DFT results

We ran r2SCAN meta-GGA on Zr3AlN in No. 63 and found that its surface energy of the lowest termination of the easiest face is 1.81 J/m² and its work function of the lowest termination of the easiest face is 3.73 eV.
When Mg24Al15SbN32 in No. 1 is calculated with r²SCANh, the energy of formation is -1.05 eV/atom.
When Sr2Zn3O5 in No. 38 is calculated with HSE06 hybrid DFT, the calculated band gap is 3.50 eV.
When PbBiNi2O6 in No. 146 is calculated with r²SCAN+U, the shear modulus is 65 GPa and the Young's modulus is 168 GPa.
We ran r2SCAN meta-GGA on SrCu2As2 in No. 139 and found that its volume is 19.0 Å³/atom.
When Pd3Au2Bi in No. 123 is calculated with r2SCAN meta-GGA, the energy of formation is -0.14 eV/atom.
When Mn2Pd3 in No. 139 is calculated with RPBE (remark: on (001)), the double layer's capacitance in RPBE is 15.2 μF/cm² and the potential of zero charge in RPBE is -0.22 V.
We ran r²SCAN+rVV10 on Sc5Se2 in No. 15 and found that its elongation of the equilibrium shape is 1.1, its flatness of the equilibrium shape is 1.033, its share of the equilibrium shape on its main form of face is 14 %, its mean surface energy of the equilibrium shape is 1.21 J/m², its formation energy of a 5 nm particle is -0.785 eV per atom and its sphericity of the equilibrium shape is 0.96.
When the (110) facet of ZrTe4 in No. 88 is calculated with r2SCAN meta-GGA, the surface energy is 0.20 J/m2.
We ran r2SCAN meta-GGA on AgMgVO4 in Pnma and found that its volume is 12.0 Å³/atom.
We ran r2SCAN meta-GGA on the (0001) facet of Zr5Sb3 in No. 193 and found that its surface energy is 1.18 J/m2.
We ran r²SCANh on TaBe8Sn7As16 in No. 82 and found that its volume is 22.0 Å³/atom.